Simulation summary

formula  case  method  remark  trap energy E<sub>T</sub> − E<sub>V</sub> for the +2/+1 transition, with respect to the a-InGaZn<sub>4</sub>O<sub>7</sub> valence band [eV]
Cu_i near the a-Al<sub>2</sub>O<sub>3</sub>/a-InGaZn<sub>4</sub>O<sub>7</sub> interface  depth of 1.8 Å in amorphous Al<sub>2</sub>O<sub>3</sub> from interface 1, 4 O neighbor(s) in charge state +3, 4 O neighbor(s) in charge state +1  DFT-r2SCAN  one site in one model; one charge is only metastable; not converged with the cell's size; the same calculation in HSE06 missed its lab check  1.43